DFT results

| formula | symmetry | case | theory | remark | average Fermi velocity [10⁵ m/s] |
|---|---|---|---|---|---|
| In2AuAg | Fm-3m, no. 225 | - | DFT (PBEsol) | doubtful | 11.71 |
| TaHfMoRh | P4mm, no. 99 | on the lattice of TaNbMoRh | SCAN | doubtful | 3.482 |
| Au3Zn | Pm-3m, no. 221 | - | DFT-LDA | doubtful | 10.27 |
| MgScY | I4mm, no. 107 | - | BEEF-vdW | - | 1.708 |
| Ga2Si | C2/m, no. 12 | - | LDA (VWN) | doubtful | 12.29 |
| Ca3Zn | Pm-3m, no. 221 | on the lattice of Ca3Mg | r2SCAN meta-GGA | doubtful | 3.576 |
| La2CuSi | Pmmm, no. 47 | - | r2SCAN meta-GGA | doubtful | 3.609 |
| alpha-Ta2C | P-3m1 | +1.6% biaxial strain in the (11-20) plane, other dimensions held | r2SCAN+SOC | doubtful | 3.656 |
| ScNb2Si | P4/mmm, no. 123 | - | BEEF-vdW | doubtful | 2.877 |
| Zr3Zn | Pm-3m, no. 221 | - | HSE06 hybrid DFT | doubtful | 2.993 |
| gamma-CuTi-type AgTi | - | - | r2SCAN meta-GGA | doubtful | 2.712 |
| L21 MnRh2Ti | - | on the lattice of MnRh2Ga | r2SCAN meta-GGA | doubtful | 3.727 |